First-principles data

Ni3 Pd2 (#139), (110) surface, 7.6 Å slab | DFT (PBE) | surface energy: 1.71 J/m2
C1 Hf1 N1 Nb1 (#160), (11-20) surface, 6.3 Å slab | r2SCAN+rVV10 (remark: doubtful: it includes the strain energy of another functional's geometry) | surface energy: 3.48 J/m2
AlGaMgO4 (R3m), (11-20) surface, 4.7 Å film | PET-MAD-S 1.6 (machine-learned potential) | surface energy: 1.02 J/m2
4H-Cu (P63/mmc), (0001) surface, 14.5 Å film | EAM (force field) | surface energy: 1.17 J/m2; vs observed: Cu (Fm-3m): mean surface energy = 1.725 J/m² (crystal-vapor)
rock-salt ZnO, (110) surface, 9.1 Å slab | DFT (PBE) (remark: doubtful: it includes the strain energy of another functional's geometry) | surface energy: 1.37 J/m2
columbite-type SnO₂, (100) surface, 4.7 Å slab | DFT (PBEsol) | surface energy: 1.63 J/m2
Ga5 Mo2 (#127), (100) surface, 9.1 Å slab | DFT-LDA (remark: doubtful: it includes the strain energy of another functional's geometry) | surface energy: 1.77 J/m2
Co1 Ge1 Ni1 Si3 (#160), (11-20) surface, 3.8 Å slab | SevenNet-0 (machine-learned potential) | surface energy: 1.00 J/m2
In2 Ni1 (#140), (101) surface, 8.4 Å slab | DFT (PBEsol) (remark: doubtful: it includes the strain energy of another functional's geometry) | surface energy: 1.02 J/m2
Al2 Mn1 Ni1 (#123), (110) surface, 5.9 Å slab | DFT-LDA (remark: doubtful: it includes the strain energy of another functional's geometry) | surface energy: 2.25 J/m2
Al1 In4 P3 Sb2 (#8), (010) surface, 6.4 Å slab | DFT (PBEsol) | surface energy: 0.60 J/m2
Nb1 O8 Ti2 W1 (#71), (001) surface, 3.4 Å slab | DFT (PBEsol) | surface energy: 1.09 J/m2
As1 Ga3 N1 P1 (#156), (11-20) surface, 3.7 Å slab | DFT (PBE) | surface energy: 0.23 J/m2
Ag (#166), (0001) surface, 4.7 Å slab | PET-OMat-S (machine-learned potential) | surface energy: 0.70 J/m2; vs observed: Ag (Fm-3m): mean surface energy = 1.14 J/m² (crystal-vapour)
Sb2 Sr1 Zn2 (#164), (11-20) surface, 4.5 Å slab | AM05 (remark: doubtful: it includes the strain energy of another functional's geometry) | surface energy: 0.46 J/m2
C40 NbSi₂ (#180), (0001) surface, 4.4 Å slab | DFT-LDA (remark: doubtful: it includes the strain energy of another functional's geometry) | surface energy: 2.46 J/m2
Cs2MoTlF6 (Fm-3m), (110) surface, 13.5 Å film | DFT (PBE) | surface energy: 0.18 J/m2
Al1 In2 P1 Sb2 (#8), (010) surface, 8.8 Å slab | DFT-LDA (remark: doubtful: it includes the strain energy of another functional's geometry) | surface energy: 0.62 J/m2
W (Im-3m), (110) surface, 13.4 Å film | PW91 (remark: doubtful: it includes the strain energy of another functional's geometry) | surface energy: 3.12 J/m2; vs observed: W (Im-3m): mean surface energy = 3 J/m²
S2 Zr1 (#14), (001) surface, 15.6 Å slab | DFT (PBEsol) | surface energy: 0.92 J/m2
Al1 Ga2 P2 Sb1 (#156), (11-20) surface, 6.1 Å slab | PET-MAD-S 1.6+D3(BJ) (machine-learned potential) | surface energy: 0.83 J/m2
1T-NiTe2 (P-3m1), (10-10) surface, 16.6 Å film | DFT (PBEsol) | surface energy: 0.63 J/m2
chalcopyrite AgAlTe₂, (110) surface, 11.0 Å slab | DFT-LDA | surface energy: 0.41 J/m2
In3AsSb2 (Imm2), (010) surface, 6.8 Å film | DFT (PBEsol) | surface energy: 0.49 J/m2